compound & space group & case & method & result \\
\hline
Li$_3$TlTe$_3$ & Pm-3m, #221 & - & MACE-MPA-0 (machine-learned potential) & shear modulus (Hill average) 10.45 GPa; Young's modulus (Hill average) 28.02 GPa; elastic constant C11 51.10 GPa; elastic constant C12 18.53 GPa; elastic constant C44 7.70 GPa \\
NbFeB & Fmmm & - & PET-OMat-S (machine-learned potential) & formation energy -0.1 eV/atom \\
Nb2TiVO8 & C2/m & +4.5% shear strain between [010] and [001] & PET-OMat-S (machine-learned potential) & energy relative to the unstrained cell 5.405 meV/atom; shear stress 3.515 GPa \\
Al$_4$P$_2$AsSb & Pmm2, #25 & +2% uniaxial strain along [010] & PBE+D3 & volume 24 Å³/atom \\